Calculated properties

Within hybrid DFT (HSE06), near-interfacial V_O defect with one H atom added, a-Al2O3 on a-InGaZnO4 (1.2 Å into the amorphous Al2O3 from interface 1) (remark: one site in one model; includes a wider rearrangement of the stack; a lower structure may be missing; the passivant doesn't stay bonded at the defect; not checked against measurements) is found to have a binding energy of H relative to interstitial H at 5.2 Å into the amorphous Al2O3, positive for bound, EF at the a-InGaZnO4 VBM of 0.56 eV and a binding energy of H relative to interstitial H at 5.2 Å into the amorphous Al2O3, positive for bound, EF at the a-InGaZnO4 CBM of 0.56 eV.